Simulation summary

With r2SCAN meta-GGA, we obtain for Ni$_{2}$P$_{2}$Zr (#164) a lightness (L*) of 72, an a* of 2, a yellowness (b*) of 1 and a C* value in CIELAB color space of 2.
Calculations on La$_{3}$Mg$_{2}$Pd$_{4}$ (#12) with r2SCAN meta-GGA yield a lightness (L*) of 77, an a* of 3, a yellowness (b*) of 11 and a C* value in CIELAB color space of 12.
With r2SCAN meta-GGA, we obtain for Ga$_{12}$Pt$_{6}$Sr (#166) a lightness (L*) of 81, an a* of 1, a yellowness (b*) of -1 and a C* value in CIELAB color space of 2.
With r2SCAN meta-GGA, we obtain for GaIn$_{2}$Mg$_{4}$ (#63) a lightness (L*) of 91, an a* of 0.00, a yellowness (b*) of -2 and a C* value in CIELAB color space of 2.
Calculations on HfMg$_{2}$Sc (#99) with r2SCAN meta-GGA yield a lightness (L*) of 82, an a* of -1, a yellowness (b*) of -2 and a C* value in CIELAB color space of 2.
With r2SCAN meta-GGA, we obtain for Ca$_{4}$Rh (#221) a lightness (L*) of 81, an a* of -6, a yellowness (b*) of 11 and a C* value in CIELAB color space of 13.
With r2SCAN meta-GGA, we obtain for Ba$_{2}$Ga$_{4}$PdPt$_{3}$ (#115) a lightness (L*) of 82, an a* of -2, a yellowness (b*) of 13 and a C* value in CIELAB color space of 14.
With r2SCAN meta-GGA, we obtain for AuLa$_{5}$Sn$_{2}$ (#55) a lightness (L*) of 76, an a* of 2, a yellowness (b*) of 4 and a C* value in CIELAB color space of 4.
Calculations on Ni$_{3}$P (#63) with r2SCAN meta-GGA yield a lightness (L*) of 77, an a* of 3, a yellowness (b*) of 6 and a C* value in CIELAB color space of 7.
Calculations on Nb$_{2}$RhZn (#47) with r2SCAN meta-GGA yield a lightness (L*) of 81, an a* of 3, a yellowness (b*) of 5 and a C* value in CIELAB color space of 5.
With r2SCAN meta-GGA, we obtain for orthorhombic Sr2RhPdAl4 (Amm2, no. 38) a lightness (L*) of 75, an a* of 8, a yellowness (b*) of 13 and a C* value in CIELAB color space of 15.
With r2SCAN meta-GGA, we obtain for As$_{2}$C$_{2}$HfV$_{3}$ (#156) a lightness (L*) of 76, an a* of -1, a yellowness (b*) of 7 and a C* value in CIELAB color space of 7.
With r2SCAN meta-GGA, we obtain for Co$_{2}$GaNb$_{2}$ (#127) a lightness (L*) of 81, an a* of 1, a yellowness (b*) of -1 and a C* value in CIELAB color space of 2.
With r2SCAN meta-GGA, we obtain for FePrSi (#129) a lightness (L*) of 72, an a* of 1, a yellowness (b*) of 2 and a C* value in CIELAB color space of 2.
Calculations on ordered TiGa$_{0.5}$Al$_{2.5}$ (#55) with r2SCAN meta-GGA yield a lightness (L*) of 75, an a* of -4, a yellowness (b*) of 2 and a C* value in CIELAB color space of 5.
Calculations on La$_{5}$PdSe$_{4}$ (#139) with r2SCAN+rVV10 yield a lightness (L*) of 59, an a* of -4, a yellowness (b*) of 5 and a C* value in CIELAB color space of 6.
Calculations on Ca$_{2}$PdZn$_{7}$ (#115) with r2SCAN meta-GGA yield a lightness (L*) of 92, an a* of -1, a yellowness (b*) of 10 and a C* value in CIELAB color space of 10.
Calculations on Bi$_{2}$Ti$_{4}$V (#140) with r2SCAN meta-GGA yield a lightness (L*) of 78, an a* of 0.00, a yellowness (b*) of 3 and a C* value in CIELAB color space of 3.
Calculations on CaPdPtSc (#216) with r2SCAN meta-GGA yield a lightness (L*) of 79, an a* of 2, a yellowness (b*) of 7 and a C* value in CIELAB color space of 7.
Calculations on Ga$_{5}$Ge$_{3}$Sr$_{2}$ (#115) with r2SCAN meta-GGA yield a lightness (L*) of 81, an a* of 2, a yellowness (b*) of -4 and a C* value in CIELAB color space of 4.
With r2SCAN meta-GGA, we obtain for Mg$_{5}$TiZn$_{6}$ (#65) a lightness (L*) of 85, an a* of 1, a yellowness (b*) of -1 and a C* value in CIELAB color space of 1.
Calculations on CaSc2Ga6 (Immm) with r2SCAN meta-GGA yield a lightness (L*) of 79, an a* of -1, a yellowness (b*) of -2 and a C* value in CIELAB color space of 2.
With r2SCAN meta-GGA, we obtain for CsNaN4 (I41/amd) a lightness (L*) of 66, an a* of 21, a yellowness (b*) of 90 and a C* value in CIELAB color space of 93.
With r2SCAN meta-GGA, we obtain for Al$_{9}$Pd$_{2}$Y$_{3}$ (#71) a lightness (L*) of 81, an a* of -1, a yellowness (b*) of 2 and a C* value in CIELAB color space of 2.
With r2SCAN meta-GGA, we obtain for RuSi$_{3}$Y (#107) a lightness (L*) of 79, an a* of 0.00, a yellowness (b*) of 1 and a C* value in CIELAB color space of 1.
With r2SCAN meta-GGA, we obtain for CrMnZn (Imm2) a lightness (L*) of 74, an a* of 2, a yellowness (b*) of -5 and a C* value in CIELAB color space of 6.
With r2SCAN+rVV10, we obtain for La$_{4}$RhSe$_{3}$ (#65) a lightness (L*) of 59, an a* of 5, a yellowness (b*) of -8 and a C* value in CIELAB color space of 9.
Calculations on B$_{4}$Cr$_{2}$VW$_{3}$ (#38) with r2SCAN meta-GGA yield a lightness (L*) of 79, an a* of -2, a yellowness (b*) of 1 and a C* value in CIELAB color space of 2.
With r2SCAN meta-GGA, we obtain for FeNbSn (#216) a lightness (L*) of 75, an a* of 2, a yellowness (b*) of -1 and a C* value in CIELAB color space of 2.
With r2SCAN meta-GGA, we obtain for BCTa$_{4}$ (#10) a lightness (L*) of 76, an a* of 0.00, a yellowness (b*) of 1 and a C* value in CIELAB color space of 1.
With r2SCAN meta-GGA, we obtain for ordered Ba$_{0.25}$Ca$_{0.75}$Al$_{2}$ (#160) a lightness (L*) of 80, an a* of 4, a yellowness (b*) of -2 and a C* value in CIELAB color space of 4.
With r2SCAN meta-GGA, we obtain for In$_{8}$Mg (#139) a lightness (L*) of 96, an a* of 0.00, a yellowness (b*) of 0.00 and a C* value in CIELAB color space of 0.00.